When O/Ta(110) with 26.1 O atoms nm⁻² adsorbed on the originally clean surface (A = 0.92 nm² per surface cell) is calculated with r2SCAN+rVV10 (remark: a rebuilt layer, which a real surface needn't reach; from a provisional projection), the mean ICOHP in the starting surface of the tantalum–tantalum back bonds that remain intact, surface Ta subsequently bonded to 3 added O is -2.14 eV and the mean ICOHP of remaining tantalum–tantalum back bonds after the modification at surface Ta attached to 3 added O is -1.70 eV.